DFT results

[HSE06] rhombohedral Ga2AlB2P5 in R3m: calculated band gap = 1.47 eV
[PBEsol] orthorhombic La2Pd3Au4 in Fmmm: calculated band gap = 0.00 eV
[r2SCANh] tetragonal CuGa2SbS2 in I-4m2, using the CuGa2AsS2 cell parameters: calculated band gap = 0.48 eV
[HSE06] tetragonal BaNa2HfSe4 in I-42m: calculated band gap = 3.35 eV